Calculated properties

Calculations on CuZn2InSe4 [I-42m] with r2SCAN meta-GGA yield an elastic constant (C11) of 84.9 GPa, an elastic constant (C12) of 52.7 GPa, an elastic constant (C13) of 52.9 GPa, an elastic constant (C33) of 85.5 GPa, an elastic constant (C44) of 37.5 GPa and an elastic constant (C66) of 36.6 GPa. Calculations on MgMn3CrO8 [Cm] with r²SCAN+U and HSE06 yield an elastic constant (C44) of 50.0 GPa, an elastic constant (C55) of 52.6 GPa, an elastic constant (C66) of 74.1 GPa, an elastic constant (C15) of -5.2 GPa, an elastic constant (C25) of 11.9 GPa and an elastic constant (C35) of -5.4 GPa. Calculations on orthorhombic Cd2ZnSe3 [Imm2] with r²SCAN+rVV10 and r²SCAN yield an elastic constant (C11) of 85.8 GPa, an elastic constant (C12) of 34.5 GPa, an elastic constant (C13) of 50.4 GPa, an elastic constant (C22) of 90.1 GPa, an elastic constant (C23) of 52.3 GPa and an elastic constant (C33) of 73.8 GPa. Calculations on hexagonal Ca4OCl6 [P6_3mc] with r2SCAN meta-GGA yield an elastic constant (C11) of 70.7 GPa, an elastic constant (C12) of 35.5 GPa, an elastic constant (C13) of 28.1 GPa, an elastic constant (C33) of 78.0 GPa and an elastic constant (C44) of 17.1 GPa. Calculations on LiFeP2O7 [P21] with r²SCAN+U and HSE06 yield an elastic constant (C11) of 147 GPa, an elastic constant (C12) of 39.4 GPa, an elastic constant (C13) of 47.1 GPa, an elastic constant (C22) of 123 GPa, an elastic constant (C23) of 49.1 GPa and an elastic constant (C33) of 130 GPa. With r2SCAN meta-GGA, we obtain for orthorhombic ordered Ga0.2Al0.8P [Imm2] an elastic constant (C44) of 67.7 GPa, an elastic constant (C55) of 67.7 GPa and an elastic constant (C66) of 36.2 GPa. With r2SCAN meta-GGA, we obtain for tetragonal Ag2MgGeS4 [I-4] an elastic constant (C16) of 0.1 GPa. With r²SCAN+rVV10 and r²SCAN, we obtain for orthorhombic Ba2YInSe5 [Cmc2_1] an elastic constant (C11) of 89.2 GPa, an elastic constant (C12) of 23.5 GPa, an elastic constant (C13) of 32.2 GPa, an elastic constant (C22) of 54.7 GPa, an elastic constant (C23) of 28.0 GPa and an elastic constant (C33) of 61.0 GPa. With r2SCAN meta-GGA, we obtain for orthorhombic BaMgF4 [Cmc2_1] an elastic constant (C11) of 142 GPa, an elastic constant (C12) of 35.0 GPa, an elastic constant (C13) of 67.0 GPa, an elastic constant (C22) of 81.2 GPa, an elastic constant (C23) of 27.1 GPa and an elastic constant (C33) of 102 GPa. Calculations on monoclinic CaAl2Si2O8 [P2_1] with r2SCAN meta-GGA yield an elastic constant (C11) of 104 GPa, an elastic constant (C12) of 56.4 GPa, an elastic constant (C13) of 44.1 GPa, an elastic constant (C22) of 140 GPa, an elastic constant (C23) of 51.9 GPa and an elastic constant (C33) of 157 GPa. With r²SCAN+U and PBEsol+U, we obtain for tetragonal Cu2FeSnS4 [P-42m] an elastic constant (C11) of 100 GPa, an elastic constant (C12) of 68.6 GPa, an elastic constant (C13) of 62.2 GPa, an elastic constant (C33) of 96.1 GPa, an elastic constant (C44) of 40.4 GPa and an elastic constant (C66) of 45.1 GPa. Calculations on RbAu(IO3)4 [C2] with r2SCAN meta-GGA yield an elastic constant (C46) of -1.3 GPa. Calculations on CuMgMn3O8 [Cm] with r²SCAN+U and HSE06 yield an elastic constant (C46) of 28.5 GPa. Calculations on trigonal Zn3In2S6 [P3m1] with r²SCAN+rVV10 and r²SCAN yield an elastic constant (C11) of 113 GPa, an elastic constant (C12) of 51.5 GPa, an elastic constant (C13) of 44.4 GPa, an elastic constant (C33) of 106 GPa, an elastic constant (C44) of 18.6 GPa and an elastic constant (C14) of -1.7 GPa. Calculations on orthorhombic BaSrZnAs2 [Cmc2_1] with r²SCAN+rVV10 and r²SCAN yield an elastic constant (C11) of 98.3 GPa, an elastic constant (C12) of 32.9 GPa, an elastic constant (C13) of 28.2 GPa, an elastic constant (C22) of 78.4 GPa, an elastic constant (C23) of 33.8 GPa and an elastic constant (C33) of 54.2 GPa. Calculations on orthorhombic Al5O6(BO3) [Cmc2_1] with r2SCAN meta-GGA yield an elastic constant (C11) of 342 GPa, an elastic constant (C12) of 112 GPa, an elastic constant (C13) of 134 GPa, an elastic constant (C22) of 240 GPa, an elastic constant (C23) of 124 GPa and an elastic constant (C33) of 267 GPa. With r2SCAN meta-GGA, we obtain for monoclinic Bi6HfO8(PO4)2 [C2] an elastic constant (C44) of 33.8 GPa, an elastic constant (C55) of 35.5 GPa, an elastic constant (C66) of 7.8 GPa, an elastic constant (C15) of -13.1 GPa, an elastic constant (C25) of -7.8 GPa and an elastic constant (C35) of -13.8 GPa. With r²SCAN+rVV10 and r²SCAN, we obtain for InGa2As3 [Cc] an elastic constant (C11) of 130 GPa, an elastic constant (C12) of 43.7 GPa, an elastic constant (C13) of 34.4 GPa, an elastic constant (C22) of 131 GPa, an elastic constant (C23) of 34.8 GPa and an elastic constant (C33) of 137 GPa. With r2SCAN meta-GGA, we obtain for monoclinic GaP3O9 [Cc] an elastic constant (C44) of 47.9 GPa, an elastic constant (C55) of 56.3 GPa, an elastic constant (C66) of 68.3 GPa, an elastic constant (C15) of -15.5 GPa, an elastic constant (C25) of -5.7 GPa and an elastic constant (C35) of -5.7 GPa. With r2SCAN meta-GGA, we obtain for PbAl2O4 [Ama2] an elastic constant (C44) of 26.1 GPa, an elastic constant (C55) of 48.2 GPa and an elastic constant (C66) of 42.3 GPa. Calculations on monoclinic TlNbOBr4 [C2] with r²SCAN+rVV10 and r²SCAN yield an elastic constant (C44) of 16.8 GPa, an elastic constant (C55) of 11.4 GPa, an elastic constant (C66) of 12.0 GPa, an elastic constant (C15) of -3.0 GPa, an elastic constant (C25) of -1.6 GPa and an elastic constant (C35) of -2.8 GPa. Calculations on monoclinic Ni2GaS3 [Cc] with r²SCAN+U and PBEsol+U yield an elastic constant (C11) of 131 GPa, an elastic constant (C12) of 54.7 GPa, an elastic constant (C13) of 44.8 GPa, an elastic constant (C22) of 127 GPa, an elastic constant (C23) of 48.4 GPa and an elastic constant (C33) of 123 GPa. With r²SCAN+U and HSE06, we obtain for monoclinic CeB4O6(OH)2Cl [Cc] an elastic constant (C46) of -1.8 GPa. Calculations on tetragonal CuIn5Se4S4 [P-42m] with r²SCAN+rVV10 and r²SCAN yield an elastic constant (C11) of 54.2 GPa, an elastic constant (C12) of 35.5 GPa, an elastic constant (C13) of 30.3 GPa, an elastic constant (C33) of 51.5 GPa, an elastic constant (C44) of 25.5 GPa and an elastic constant (C66) of 32.7 GPa. Calculations on monoclinic KNdP4O12 [P2_1] with r2SCAN meta-GGA yield an elastic constant (C46) of -3.2 GPa. With r2SCAN meta-GGA, we obtain for Li2ZrTeO6 [R3] an elastic constant (C11) of 247 GPa, an elastic constant (C12) of 49.3 GPa, an elastic constant (C13) of 92.3 GPa, an elastic constant (C33) of 257 GPa, an elastic constant (C44) of 120 GPa and an elastic constant (C14) of -28.1 GPa. Calculations on Zn2Sn2Sb3P [C2] with r²SCAN+rVV10 and r²SCAN yield an elastic constant (C44) of 39.6 GPa, an elastic constant (C55) of 27.4 GPa, an elastic constant (C66) of 39.2 GPa, an elastic constant (C15) of -8.8 GPa, an elastic constant (C25) of 0.1 GPa and an elastic constant (C35) of 9.2 GPa. With r2SCAN meta-GGA, we obtain for NiGeS [Pca21] an elastic constant (C11) of 273 GPa, an elastic constant (C12) of 53.2 GPa, an elastic constant (C13) of 51.4 GPa, an elastic constant (C22) of 280 GPa, an elastic constant (C23) of 44.4 GPa and an elastic constant (C33) of 280 GPa. Calculations on orthorhombic MgAlON [Pca2_1] with r2SCAN meta-GGA yield an elastic constant (C44) of 77.5 GPa, an elastic constant (C55) of 90.6 GPa and an elastic constant (C66) of 74.6 GPa. Calculations on YAl3N4 [Cm] with r2SCAN meta-GGA yield an elastic constant (C44) of 47.2 GPa, an elastic constant (C55) of 43.6 GPa, an elastic constant (C66) of 75.6 GPa, an elastic constant (C15) of -6.4 GPa, an elastic constant (C25) of -1.7 GPa and an elastic constant (C35) of -0.7 GPa. Calculations on sinoite (Si2ON2) with r2SCAN meta-GGA yield an elastic constant (C44) of 144 GPa, an elastic constant (C55) of 63.8 GPa and an elastic constant (C66) of 79.4 GPa. With r2SCAN meta-GGA, we obtain for orthorhombic Cu3NbTe2S2 [Cmm2] an elastic constant (C44) of 20.8 GPa, an elastic constant (C55) of 19.3 GPa and an elastic constant (C66) of 30.6 GPa.